Computed values

MoWSe4 (space group P-3m1), V substituting for W, 1 in 6 by PBE+D3(BJ) → unit-cell edge length a 3.284 angstrom, length of lattice vector c 25.33 angstrom, ⟨d_NN⟩ (dopant site, 6-fold coordination) 2.482 angstrom, volume change per atom -0.527 %
Cd3HgSeTe3 (space group R3m) by LDA → unit-cell edge length a 8.966 angstrom, length of lattice vector c 10.95 angstrom, density 6.533 g cm⁻³, average nearest-neighbor distance 2.694 angstrom, average distance between Se and its 4 nearest neighbours 2.652 angstrom